We ran phonons alone in PBEsol, at 300 K on RbC3 (space group P-3m1) and found that its electron mean free path at room temperature is 14.4 nm.
We ran phonons alone in PBEsol, at 300 K on trigonal Ta$_2$N (space group P$\bar{3}$m1) and found that its electron mean free path at room temperature is 7.3 nm.
When hexagonal BaZnSi (space group P6$_3$/mmc) is calculated with phonons alone in PBEsol, at 300 K, the electron mean free path at room temperature is 6.5 nm.
When rock-salt TaC (space group Fm-3m) is calculated with phonons alone in PBEsol, at 300 K, the electron mean free path at room temperature is 4.8 nm.